[r2SCAN] Ca2Ti6O11N2 (space group Cm): shortest Ti–O bond length = 1.77 Å, shortest Ti–N bond length = 1.90 Å, shortest Ca–O bond length = 2.45 Å
[r2SCAN] Ba2MnIr3O12 (space group R-3m): shortest Mn–O bond length = 1.85 Å, shortest Ir–O bond length = 1.89 Å, shortest Ba–O bond length = 2.83 Å
[r2SCAN] NaNpPd2P2 (space group P-3m1): shortest Pd–P bond length = 2.37 Å, shortest Np–P bond length = 2.97 Å, shortest Na–Pd bond length = 3.06 Å
[r²SCAN+U] Ba2NpMoO6 (space group C2/m): shortest Mo–O bond length = 2.12 Å, shortest Np–O bond length = 2.12 Å, shortest Ba–O bond length = 2.82 Å
[r²SCAN+rVV10] C20H34N2NiO10 (space group P-1): shortest H–O bond length = 0.98 Å, shortest H–C bond length = 1.08 Å, shortest C–O bond length = 1.26 Å, first-neighbor distance r(C–C) = 1.39 Å, shortest N–C bond length = 1.48 Å, shortest Ni–O bond length = 2.07 Å
[r2SCAN] PdGe13Si17P (space group P1): shortest Si–P bond length = 2.29 Å, shortest Pd–Si bond length = 2.32 Å, first-neighbor distance r(Si–Si) = 2.34 Å, shortest Ge–P bond length = 2.35 Å, shortest Ge–Si bond length = 2.38 Å
[r2SCAN] Mg3Ni2Cu (space group Cmmm): shortest Mg–Ni bond length = 2.61 Å, shortest Mg–Cu bond length = 2.64 Å
[r2SCAN] Rh3BSb (space group P-1): first-neighbor distance r(B–B) = 1.81 Å, shortest Rh–B bond length = 2.08 Å, shortest Rh–Sb bond length = 2.55 Å
[r²SCAN+rVV10] C8H10BLiO10 (space group P-1): shortest H–C bond length = 1.09 Å, shortest C–O bond length = 1.20 Å, shortest B–O bond length = 1.46 Å, shortest Li–O bond length = 1.99 Å
[r2SCAN] PdPtZn6 (space group Fmmm): first-neighbor distance r(Zn–Zn) = 2.65 Å, shortest Pd–Zn bond length = 2.68 Å, shortest Pt–Zn bond length = 2.68 Å
[r²SCAN+U] Ni-diopside (CaNiSi2O6): shortest Si–O bond length = 1.59 Å, shortest Ni–O bond length = 2.06 Å, shortest Ca–O bond length = 2.33 Å
[r2SCAN] Ca3PuN4 (space group P2/c): shortest Pu–N bond length = 2.13 Å, shortest Ca–N bond length = 2.42 Å
[r2SCAN] Ba3Pd3Al (space group Cmcm): shortest Pd–Al bond length = 2.58 Å, first-neighbor distance r(Pd–Pd) = 2.80 Å, shortest Ba–Pd bond length = 3.14 Å
[r2SCAN] HfTaNiSi2 (space group C2/m): shortest Ni–Si bond length = 2.23 Å, shortest Ta–Si bond length = 2.64 Å, shortest Hf–Si bond length = 2.65 Å
[r2SCAN] Pd3AgB (space group Amm2): shortest Pd–B bond length = 1.99 Å, shortest Ag–B bond length = 2.40 Å
[r2SCAN] Np3PN6 (space group Cmc21): shortest P–N bond length = 1.65 Å, shortest Np–N bond length = 2.16 Å